compound; space group; system; method; remark; result
orthorhombic MgHg3Se2Te2; Cmm2, No. 35; -; DFT-r2SCAN; doubtful: the gap is so narrow that the bands may be inverted; electron effective mass 0.03 m_0
δ-AuSn; -; +2.4% biaxial strain parallel to (0001), zero out-of-plane strain; DFT-HSE06; without LO-TO splitting; highest phonon wavenumber at q = 0 (without LO–TO splitting) 148 cm^-1